DFT results

crystal	symmetry	system	method	remark	substitution energy [eV]
ScZr3Zn8	P3m1	Hf substituting for Zr (next to 12 Zn and 4 Zr), 1 in 9	r²SCAN+SOC	-	0.23
YIrSi3	I4mm, #107	As(Si) center (5-fold site), 1-in-15 replacement	r2SCAN meta-GGA	-	0.13
LaIrPtGa2	Cmme, #67	Cu(Pt) center, 1-in-6 replacement	HSE06 hybrid DFT	doubtful: it includes the strain energy of another functional's geometry	1.88
Ta7NbN4	P3m1	B substituting for N (site 4 of 4), 1 in 16	HSE06 hybrid DFT	-	0.35